DFT results

Crystal, Space group, Case, measured, Functional, Longitudinal acoustic velocity (polycrystalline average) [km/s], Polycrystalline shear wave velocity [km/s], Debye temperature (elastic) [K]
GaAs (gallium arsenide), #225, on the lattice of InAs, "unstrained GaAs (F-43m): longitudinal speed of sound = 5.24 km/s, transverse speed of sound = 3.35 km/s (300 K), Debye temperature = 360 K (300 K)", MACE-MPA-0 (machine-learned potential), 2.869, 1.741, 200.2
TiAs (titanium arsenide), #216, -, -, DFT (r2SCAN), 4.554, 1.269, 150.2
rock-salt YAs, Fm-3m, -, -, CHGNet 0.3.0 (machine-learned potential), 3.944, 1.621, 187.4
L12 AuNi3, -, -, -, EAM (force field), 4.116, 1.992, 288.2
AgMo2Te4, #227, -, -, PET-OMat-S (machine-learned potential), 3.145, 1.624, 176.9
Ga2Al2P3Sb, Pm, -, -, DFT (LDA), 6.005, 3.448, 409.0
rock salt germanium selenide, -, -, -, WC, 4.798, 2.915, 344.4
perovskite potassium magnesium fluoride, -, -, "longitudinal speed of sound = 6.683 km/s (cubic perovskite, 298 K, Hill average of single-crystal elastic constants, ultrasonic pulse), transverse speed of sound = 3.87 km/s (perovskite structure, polycrystal), Debye temperature = 556.5 K (cubic perovskite, 293 K, from elastic constants, from room-temperature elastic constants, Hill average, ultrasonic pulse)", PET-OMat-S (machine-learned potential), 6.426, 3.775, 525.6
ZnSe (zinc selenide), #216, on the lattice of ZnS, "unstrained ZnSe (cubic, F-43m): Debye temperature = 270 K (single crystal)", PET-OMat-S (machine-learned potential), 4.881, 2.006, 248.2
CsCl-type AuY, -, -, -, PET-OMat-S (machine-learned potential), 3.394, 1.614, 189.0
NaCl-type indium phosphide, -, -, "InP (F-43m): Debye temperature = 322 K (referred to 0 K); InP (zincblende, F-43m): longitudinal speed of sound = 5.13 km/s (300 K), transverse speed of sound = 3.103 km/s (300 K, one of two shear modes)", DFT-PBE, 4.604, 2.497, 299.7
SrSn3Te4, Pm-3m, -, -, SevenNet-0 (machine-learned potential), 3.342, 1.831, 185.3